Crystal  Symmetry  System  Functional  DFT-RPBE adsorption energy E_ad of molecularly adsorbed H2O [eV]
Fe3Ni12Ge (114)  P4/mmm, no. 123  -  RPBE  -0.16
Mg7Hg2 (11-20)  P-3m1, no. 164  -  RPBE  -0.37
Ni7Zn6Ge2 (110)  Fd-3m, no. 227  -  RPBE  -0.17
ScTi4N5 (010)  Immm, no. 71  -  RPBE  -0.32
MnP-type IrSi (011)  Pnma, no. 62  -  RPBE  -0.34
Hf2Ge (112)  I4/mcm, no. 140  -  RPBE  -0.68
L10 MnPt (101)  -  -  RPBE  -0.22
Ti3Al  P63/mmc  (0001) surface  RPBE  -0.48
Mo2N  I41/amd  (001) surface  RPBE  -0.32